Computed values

Ag2SeS (Cm) was studied in r²SCAN, where its ε″ (interband, 3 eV) equals 1.9 and its ε″ (interband, 5 eV) equals 5.1.